{"formula": "chlorinated monoclinic HfO2(-111) with 2.3 terminal and 6.9 bridging Cl per nm²", "case": "recoil ejection of HfCl from the surface, HfCl with its bridging ligands kicked collectively along the outward normal, 4 Hf–O + 2 Hf–Cl + 2 Cl–Hf bonds to the surface, Hf depth 2.16 Å below the top atom, cell area 1.31 nm², 0 K", "xc": "r2SCAN", "remark": "not checked against measurements", "energy to remove a neutral HfCl fragment to infinity without any relaxation [eV]": 18.97}
{"formula": "Si(110), with one H on each top Si atom, then modified (added HCl: 3.2 per nm²)", "case": "recoil ejection of H from the surface, kick along the outward normal to the H atom, which has 1 H-Si bond to the surface and lies 0.97 Å below the highest atom, 1.25 nm² cell at 0 K", "xc": "r2SCAN", "remark": "this method missed its lab check on differences between elements' cohesive energies", "unrelaxed removal energy of neutral H (all atoms fixed) [eV]": 3.73}